Simulation summary

* Ba4Au5Ge3 (#8): HSE06 DOS within ~0.4 eV of EF 0.289 states/eV per atom